## surface step HfBr* + H* → Hf* + HBr* on Si-terminated HfSi(210) (axes b < c < a)
RPBE//rev-vdW-DF2 results
remark: this method puts whole depositions too far uphill
reaction energy for separately adsorbed reactants and products: 2.35 eV

## the reaction AlH(CH3)2F* + RuF4* → Ru(CH3)F4* + AlH(CH3)F* on Al/Ru-terminated RuAl(110)
optB88-vdW//rev-vdW-DF2 results
remark: this method puts whole depositions too far uphill
reaction energy for separately adsorbed reactants and products: -0.48 eV

## loss of one H atom from adsorbed OC(O)CHC(O)O to the Pt(111) surface, leaving OC(O)CC(O)O* and H*
optB88-vdW//rev-vdW-DF2 results
remark: not checked against measurements
reaction energy for separately adsorbed reactants and products: 0.17 eV

## dissociation of adsorbed HCOOH into adsorbed HCOO and H on F-precovered Mo(321) (10.8 F atoms per nm²), 1.11 nm² cell
r2SCAN+rVV10//rev-vdW-DF2 results
remark: not checked against measurements
reaction energy for separately adsorbed reactants and products: -0.68 eV

## reaction Sc(cyclo[CCHCHCHCH])Cp2* → ScCp2* + cyclo[CCHCHCHCH]* on Sc/Si-terminated ScSi(010) (axes c < a < b)
optB88-vdW//rev-vdW-DF2 results
remark: this method puts whole depositions too far uphill; an adsorbate's ring lies on the surface, and has nearly left its metal
reaction energy for separately adsorbed reactants and products: 0.16 eV

## clean InN(0001)-2×2 with In adatoms, reaction NH3(g) → NH2* + H* (dissociative adsorption; NH2 goes to the In rest atom and H to the In adatom) at an adatom and the nearest rest atom (bare In and bare In), 1.30 nm² cell
RPBE//r2SCAN+rVV10 results
remark: not checked against measurements; its electronic state is in doubt; the path was followed in a higher electronic state
reaction energy relative to the separated reactants: -0.79 eV

## the reaction CNH* → CN* + H* on Al-terminated NiAl(100)
rev-vdW-DF2 results
remark: not checked against measurements
reaction energy for separately adsorbed reactants and products: 0.07 eV

## surface reaction Si₃H₈(ad) → SiH₃SiH₂SiH₂(ad) + H(ad) on the Si termination of tetragonal WSi₂(112) in the presence of preadsorbed Si (14.5 atoms per nm²), 1.24 nm² cell
r2SCAN+rVV10//rev-vdW-DF2 results
remark: not checked against measurements; the surface itself rearranges; the layer rearranges into a lower form than its reference; an adsorbed state may be short-lived; the search may have missed a lower arrangement of the layer
reaction energy for separately adsorbed reactants and products: -1.37 eV

## Si₀.₅Ge₀.₅(100)-2×1 capped with one F per dimer atom, etch step (*Ge)GeF3 + F(g) → *Ge• + GeF4(g) (F• breaking the last Ge-Ge back bond; once the site has reacted with 2 F2), 1.22 nm² cell
HSE06-D3(BJ)//r2SCAN+rVV10 results
remark: not checked against measurements; one random arrangement of the alloy; other bonds change too
ΔE_rxn (separated reactants → separated products): -2.67 eV
energy of reaction from the isolated reactants to the adsorbed products, without desorption: -3.18 eV
desorption energy (E_des) of the gas-phase product: 0.51 eV

## amorphous SiO₂ with 4.1 × 10¹⁴ OH groups/cm², reaction O-H* + O-Ti(C5H5)(NMe2)2* → (O)2Ti(C5H5)(NMe2)* + HNMe2 (later ligand exchange; following O-H* + TiCp(NMe2)3 → O-Ti(C5H5)(NMe2)2* + HNMe2; the grafted Ti is bonded to one O of the surface), 1.45 nm² cell
HSE06-D3(BJ)//r2SCAN+rVV10 with a ωB97M-V cluster correction results
remark: not checked against measurements; one patch of a glass that a learned potential made
reaction energy to the separated products: -0.04 eV
ΔE to the adsorbed products (before desorption): -0.46 eV
desorption energy E_des of the gaseous product: 0.41 eV

## elementary step HI_ad → H_ad + I_ad on the Ru(0001) surface in the presence of 2.9 coadsorbed PF₃ per nm², 1.02 nm² cell
optB88-vdW//rev-vdW-DF2 results
remark: not checked against measurements
reaction energy for separately adsorbed reactants and products: -2.07 eV

## chlorine-passivated Si(100)-2×1 surface with one chlorine atom on each dimer atom, etch step Cl(g) → Cl (on the site's own Si and its neighbour Si), with the surface's Si-Si (the named bond) parted (the first reaction of Cl• near the Si-Si dimer bond of (*Si)2(*SiCl)SiCl; doped with As; As in place of a subsurface Si, two bonds from the site), 1.18 nm² cell
RPBE//r2SCAN+rVV10 results
remark: not checked against measurements; a state is metallic, and so sensitive to the k-mesh; for very heavy doping, and the dopant's effect is uncertain by about 0.1 eV; without the halogen atom's spin-orbit coupling
reaction energy from separated reactants to product: -1.72 eV

## CH₃N(CH₂)CH₂* → CH₂N(CH₂)CH₂* + H*, Al/Cu-terminated η2-CuAl(001), axes b < c < a
RPBE//rev-vdW-DF2 results
remark: not checked against measurements
reaction energy for separately adsorbed reactants and products: 0.70 eV

## amorphous hydrogenated silicon carbonitride (a-SiCN:H) containing 21 at.% hydrogen (Si₄₆N₃₂C₂₆H₂₈ model), reaction Si-H + HBr → Si-Br + H2 of one molecule with one Si-H bond, at one 1.49 Å bond picked for a low transition state, with the attacked Si bonded to 1 H and 3 C, and the leaving H to 1 Si
rev-vdW-DF2 on r2SCAN+rVV10 geometries results
remark: the same calculation in r2SCAN+rVV10 missed its lab check on reaction energies; the glass is a bond-switching model; this glass's gap and easiest reactions may be those of defects
ΔE_r (free gas + empty glass → reacted glass + free gaseous byproduct, < 0 if favorable): -1.04 eV

## vitreous Si₂N₂O, reaction Si-N + H2S → Si-SH + H-N of one molecule with one Si-N bond, at one 1.87 Å bond picked for a low transition state and for a low product, with the attacked Si bonded to 1 O and 3 N, and the leaving N to 3 Si at angles of 89° and 153° to the bond
PBE0-D3(BJ) on r2SCAN+rVV10 geometries results
remark: the same calculation in r2SCAN+rVV10 missed its lab check on reaction energies; a learned potential made the glass
energy change on reaction, starting from the free gas and the gas-free glass (negative when favoured): -1.11 eV

## (110) surface of tantalum carrying 7.3 F per nm² on the terrace, etch step *TaOF2 + *F → TaOF3(g) (the Ta is an adatom, and takes F from the terrace), 1.23 nm² cell
rev-vdW-DF2//r2SCAN+rVV10 results
remark: not checked against measurements; its electronic state is in doubt
reaction energy to the separated products: 2.81 eV
reaction energy with the adsorbed products as the final state: 0.48 eV
reaction energy, final state the adsorbed product in its most stable form found: 0.03 eV

## elementary step Rh(acac)* + O* → Rh(CH₃C(O)CHC(CH₂)O)* + OH* on the Rh(100) surface, acac: acetylacetonate
r2SCAN+rVV10//rev-vdW-DF2 results
remark: this method puts whole depositions too far uphill
reaction energy for separately adsorbed reactants and products: -0.43 eV

## (110) face of GaP, otherwise bare, reaction H* + H* → H2(g) (recombinative desorption) at two bonded surface atoms (Ga-H and P-H), 1.25 nm² cell
r2SCAN+rVV10 results
remark: not checked against measurements
reaction energy to the separated products: 0.49 eV

## vitreous La₂O₃, reaction La-O + CH3OH → La-OCH3 + H-O of one molecule with one La-O bond, at one 2.36 Å bond picked for a low transition state, with the attacked La bonded to 6 O, and the leaving O to 4 La at angles of 98°, 102° and 103° to the bond
rev-vdW-DF2 on r2SCAN+rVV10 geometries results
remark: the same calculation in r2SCAN+rVV10 missed its lab check on reaction energies; a learned potential made the glass; other bonds change too; the search is unsure in glasses with a metal; the molecule falls apart with no barrier; the attacked bond doesn't fully break
energy change on reaction, starting from the free gas and the gas-free glass (negative when favoured): -0.73 eV

## loss of one O atom from adsorbed O₃ to the Ir(111) surface, leaving O₂* and O*, at a CO precoverage of 7.8 per nm², 1.03 nm² cell
rev-vdW-DF2 results
remark: not checked against measurements; the layer rearranges into a higher form than its reference, and a lower one may exist; an adsorbed state may be short-lived; it may split as it lands
reaction energy for separately adsorbed reactants and products: -2.05 eV

## otherwise uncovered (101̄0) surface of GaN, reaction H2O(g) + CH3* → OH* + CH4(g) (exchange with a surface group; the molecule's H atom bonds to the surface group's C atom, and the rest of the molecule stays on the surface) at a surface Ga atom, a neighbouring N bears H, 1.32 nm² cell
r2SCAN+rVV10 results
remark: not checked against measurements
ΔE_rxn from the separated reactants to the separated products: -0.85 eV

## the reaction COOH* → CO* + OH* on Si-terminated ZrSi2(021) (axes c < a < b)
RPBE//rev-vdW-DF2 results
remark: not checked against measurements
reaction energy for separately adsorbed reactants and products: -0.70 eV

## the reaction CH3O* → CH3* + O* on Al/Cu-terminated θ-CuAl2(101)
RPBE//rev-vdW-DF2 results
remark: not checked against measurements
reaction energy for separately adsorbed reactants and products: -0.94 eV

## silicon-rich hydrogenated amorphous silicon nitride (SiN:H) with 13% H (modelled as Si52N56H16), reaction Si-Si + HCl → Si-Cl + H-Si of one molecule with one Si-Si bond, lowest found in a search over such bonds
r2SCAN+rVV10 results
remark: this method missed its lab check on reaction energies; the glass is a bond-switching model
energy change on reaction, starting from the free gas and the gas-free glass (negative when favoured): -0.99 eV